When the reaction Ru(tmm)(CO)3 → RuC7H6O3* (in which the surface's O-H bond parts; Ru(tmm)(CO)3 = tricarbonyl(trimethylenemethane)ruthenium) at a full inhibitor layer of (dimethylamino)trimethylsilane (bound by SiMe3(NMe2) + H* → SiC3H9* + C2H7N; 2.8 per nm²) on (0001) facet of wurtzite-type ZnO bearing 5.6 bridging hydroxyl (OH) groups per square nanometer (1.44 nm² of surface per supercell) is calculated with r²SCAN+rVV10 (remark: the polar slab has an unscreened field), the d(C–O) of the reacting pair at the TS is 1.91 Å and the d(O–H) of the reacting pair at the TS is 0.97 Å.
When the reaction Ru(tmm)(CO)3 → RuC7H6O3* (in which the surface's O-H bond parts; Ru(tmm)(CO)3 = tricarbonyl(trimethylenemethane)ruthenium) at a full inhibitor layer of aniline (bound by aniline + OH* → C6H6N* + H2O; 3.3 per nm²), less one molecule per cell, on hydroxylated hexagonal La2O3(0001), with 10.0 OH per nm² (1.20 nm² cell) is calculated with r²SCAN+rVV10 (remark: the slab has a lower form; the surface has many forms, and lower ones may exist), the d(C–O) of the reacting pair at the TS is 1.83 Å and the d(O–H) of the reacting pair at the TS is 0.97 Å.